Simulation summary

Within transition-state theory on optB88-vdW//r²SCAN+rVV10, the reaction Mo(C6H6)2 → Mo(C6H6)* + C6H6 on SiOCH model surface of methylated a-SiO2 (2.8 Si-CH3/nm², 1.4 OH/nm²) (10 Pa gas pressure, 1.45 nm² cell) (remark: r2SCAN+rVV10 missed its lab check on sticking probabilities; a lower path may exist; a structure isn't fully relaxed; an upper limit; from a constrained structure, not a true saddle; one patch of a glass that a learned potential made; the slab may have a lower form; with estimated vibrations) is found to have a log10 of the net rate per site in s⁻¹, ignoring competing reactions (150 °C) of -20.1, a log10 of the net rate per site in s⁻¹, ignoring competing reactions (250 °C) of -15.7, a log10 of the net rate per site in s⁻¹, ignoring competing reactions (350 °C) of -12.7 and a log10 of the net rate per site in s⁻¹, ignoring competing reactions (450 °C) of -10.5.
Within transition-state theory on optB88-vdW//r²SCAN+rVV10, the reaction Si2Cl6 → Si(SiCl3)Cl2* + Cl* at a full inhibitor layer of butanethiol (bound by BuSH → C4H9* + S* + ½ H2; 2.7 per nm²) on bare W(110) (1.48 nm² cell, gas at 10 Pa) (remark: not checked against measurements; from a constrained structure, not a true saddle; the product can fall back, so it assumes a further step that takes 1 s; the true top may be higher; with estimated vibrations) is found to have a log10 of the net rate per site in s⁻¹, ignoring competing reactions (250 °C) of -10.3, a log10 of the net rate per site in s⁻¹, ignoring competing reactions (400 °C) of -11.2 and a log10 of the net rate per site in s⁻¹, ignoring competing reactions (550 °C) of -11.8.
The reaction O-H* + Hf(MeCp)2Me2 → O-Hf(MeCp)2Me* + CH4 (Hf(MeCp)2Me2 = dimethylbis(methylcyclopentadienyl)hafnium) on β-Si3N4(0001) surface terminated with 6.0 OH nm⁻² and 6.0 NH nm⁻² (10 Pa gas pressure, 1.50 nm² cell) was studied in transition-state theory on ωB97M-V//r²SCAN+rVV10 (remark: r2SCAN+rVV10 missed its lab check on sticking probabilities; the slab has a lower form), where its log10 of the net rate per site in s⁻¹, ignoring competing reactions (150 °C) equals 0.5, its log10 of the net rate per site in s⁻¹, ignoring competing reactions (250 °C) equals 0.0, its log10 of the net rate per site in s⁻¹, ignoring competing reactions (350 °C) equals -0.2 and its log10 of the net rate per site in s⁻¹, ignoring competing reactions (450 °C) equals -0.4.
Within transition-state theory on r²SCAN+rVV10, the reaction [C4H9S]* + AlCl3 → Cl* + [C4H9S]AlCl2 at a full inhibitor layer of butanethiol (bound by BuSH → C4H9S* + ½ H2; 5.7 per nm²) on Ru (0001), bare (10 Pa gas pressure, 1.57 nm² cell) (remark: not checked against measurements; from a constrained structure, not a true saddle; the separated products may be too high; the top may be a constrained point on the way into the layer; with estimated vibrations) is found to have a log10 of the net rate per site in s⁻¹, ignoring competing reactions (150 °C) of -16.7, a log10 of the net rate per site in s⁻¹, ignoring competing reactions (250 °C) of -13.4 and a log10 of the net rate per site in s⁻¹, ignoring competing reactions (350 °C) of -11.2.
Within transition-state theory on HSE06-D3(BJ)//r²SCAN+rVV10, the reaction [CHO2]* + Mo(CO)6 → [CHO2]Mo(CO)5* + CO at a full inhibitor layer of HCOOH (bound by HCOOH + OH* → CHO2* + H2O; 4.5 per nm²), less one molecule per cell, on OH-terminated amorphous Al2O3 (7.2 OH nm⁻²) (10 Pa gas pressure, 1.11 nm² cell) (remark: not checked against measurements; an unconfirmed saddle; one patch of a glass that a learned potential made; the slab has a lower form; with estimated vibrations) is found to have a log10 of the net rate per site in s⁻¹, ignoring competing reactions (150 °C) of -9.0, a log10 of the net rate per site in s⁻¹, ignoring competing reactions (250 °C) of -7.3 and a log10 of the net rate per site in s⁻¹, ignoring competing reactions (350 °C) of -6.2.
Within transition-state theory on r²SCAN+rVV10, the reaction Hf(NMe2)4 → Hf(NMe2)3* + NMe2* (Hf(NMe2)4 = tetrakis(dimethylamido)hafnium) at a full inhibitor layer of benzotriazole (bound by benzotriazole → C6H4N3* + ½ H2; 4.7 per nm²), less one molecule per cell, on Cu (111), bare (10 Pa gas pressure, 1.48 nm² cell) (remark: not checked against measurements; from a constrained structure, not a true saddle; the final products' energy is unknown; the inhibitors move aside, over an unknown barrier; with estimated vibrations) is found to have a log10 of the net rate per site in s⁻¹, ignoring competing reactions (150 °C) of -33.9, a log10 of the net rate per site in s⁻¹, ignoring competing reactions (250 °C) of -28.5 and a log10 of the net rate per site in s⁻¹, ignoring competing reactions (350 °C) of -24.7.
The reaction O-H* + Hf(MeCp)2Me(OMe) → O-Hf(MeCp)2Me* + MeOH (Hf(MeCp)2Me(OMe) = methoxo(methyl)bis(methylcyclopentadienyl)hafnium) at a full inhibitor layer of bis(dimethylamino)dimethylsilane (bound by SiMe2(NMe2)2 + H* → SiC4H12N* + C2H7N; 1.7 per nm²) on OH-terminated amorphous HfO2 (6.7 OH nm⁻²) (10 Pa gas pressure, 1.19 nm² cell) was studied in transition-state theory on r²SCAN+rVV10 (remark: not checked against measurements; a product has no bond to the surface, and might desorb; a surface atom is drawn up, over an unknown barrier; from a constrained structure, not a true saddle; one patch of a glass that a learned potential made; with estimated vibrations), where its log10 of the net rate per site in s⁻¹, ignoring competing reactions (150 °C) equals -20.0, its log10 of the net rate per site in s⁻¹, ignoring competing reactions (250 °C) equals -16.5 and its log10 of the net rate per site in s⁻¹, ignoring competing reactions (350 °C) equals -14.4.
The reaction [C2H3O]* + Hf(NMe2)4 → NMe2* + [C2H3O]Hf(NMe2)3* (Hf(NMe2)4 = tetrakis(dimethylamido)hafnium) at a full inhibitor layer of acetic acid (bound by AcOH → C2H3O* + O* + ½ H2; 3.9 per nm²) on Mo (110), bare (10 Pa gas pressure, 1.54 nm² cell) was studied in transition-state theory on r²SCAN+rVV10 (remark: not checked against measurements; the product can fall back, so it assumes a further step that takes 1 s; with estimated vibrations), where its log10 of the net rate per site in s⁻¹, ignoring competing reactions (150 °C) equals -10.0, its log10 of the net rate per site in s⁻¹, ignoring competing reactions (250 °C) equals -11.7 and its log10 of the net rate per site in s⁻¹, ignoring competing reactions (350 °C) equals -12.9.
Within transition-state theory on ωB97M-V//r²SCAN+rVV10, the reaction Si-H* + Hf(NMe2)4 → Si-Hf(NMe2)3* + HNMe2 (Hf(NMe2)4 = tetrakis(dimethylamido)hafnium) on Si0.5Ge0.5(100)-(2×1), with one H on each dimer atom (1.22 nm² cell, gas at 10 Pa) (remark: r2SCAN+rVV10 missed its lab check on sticking probabilities; a lower path may exist; one random arrangement of the alloy; with estimated vibrations) is found to have a log10 of the net rate per site in s⁻¹, ignoring competing reactions (150 °C) of -3.5, a log10 of the net rate per site in s⁻¹, ignoring competing reactions (250 °C) of -3.3, a log10 of the net rate per site in s⁻¹, ignoring competing reactions (350 °C) of -3.2 and a log10 of the net rate per site in s⁻¹, ignoring competing reactions (450 °C) of -3.0.
Within transition-state theory on rev-vdW-DF2//r²SCAN+rVV10, the reaction [C2H4O]H* + HfCl4 → [C2H4O]HfCl3* + HCl at a full inhibitor layer of ethanol (bound by EtOH → C2H5O* + ½ H2; 4.2 per nm²) on Pt (111), bare (10 Pa gas pressure, 1.67 nm² cell) (remark: not checked against measurements; from a constrained structure, not a true saddle; the reference layer relaxed to a lower form; with estimated vibrations) is found to have a log10 of the net rate per site in s⁻¹, ignoring competing reactions (150 °C) of -0.1, a log10 of the net rate per site in s⁻¹, ignoring competing reactions (250 °C) of 0.6 and a log10 of the net rate per site in s⁻¹, ignoring competing reactions (350 °C) of 0.5.
Within transition-state theory on rev-vdW-DF2//r²SCAN+rVV10, the reaction RuO4 → RuO3* + O* at a full inhibitor layer of butanal (bound by butanal → C4H7O* + ½ H2; 5.6 per nm²) on TiN (100), bare (10 Pa gas pressure, 1.78 nm² cell) (remark: not checked against measurements; a higher saddle may lie on the way; each molecule is taken to wait as the bound ion; from a constrained structure, not a true saddle; its electronic state is in doubt; other bonds change too; the adsorbed precursor is ionized, so this holds only at about one per cell; the inhibitors move aside, over an unknown barrier; the top may be a constrained point on the way into the layer; with estimated vibrations) is found to have a log10 of the net rate per site in s⁻¹, ignoring competing reactions (150 °C) of -1.2, a log10 of the net rate per site in s⁻¹, ignoring competing reactions (250 °C) of -0.8 and a log10 of the net rate per site in s⁻¹, ignoring competing reactions (350 °C) of -0.6.
The reaction O-H* + MoCl5 → O-MoCl4* + HCl at a full inhibitor layer of acetylacetone (enol) (bound by Hacac + OH* → C5H7O2* + H2O; 2.0 per nm²) on OH-terminated amorphous TiO2 (4.1 OH nm⁻²) (10 Pa gas pressure, 1.46 nm² cell) was studied in transition-state theory on optB88-vdW//r²SCAN+rVV10 (remark: not checked against measurements; one patch of a glass that a learned potential made; with estimated vibrations), where its log10 of the net rate per site in s⁻¹, ignoring competing reactions (250 °C) equals 4.1, its log10 of the net rate per site in s⁻¹, ignoring competing reactions (400 °C) equals 3.9 and its log10 of the net rate per site in s⁻¹, ignoring competing reactions (550 °C) equals 3.4.
The reaction O-H* + MoO2Cl2 → O-MoO2Cl* + HCl at a full inhibitor layer of acetylacetone (enol) (bound by Hacac + OH* → C5H7O2* + H2O; 3.0 per nm²), less one molecule per cell, on hydroxylated m-ZrO2(-111) with 4.5 bridging OH/nm² (10 Pa gas pressure, 1.33 nm² cell) was studied in transition-state theory on rev-vdW-DF2//r²SCAN+rVV10 (remark: not checked against measurements; from a constrained structure, not a true saddle; the reference layer relaxed to a lower form; with estimated vibrations), where its log10 of the net rate per site in s⁻¹, ignoring competing reactions (250 °C) equals 4.2, its log10 of the net rate per site in s⁻¹, ignoring competing reactions (400 °C) equals 4.2 and its log10 of the net rate per site in s⁻¹, ignoring competing reactions (550 °C) equals 4.1.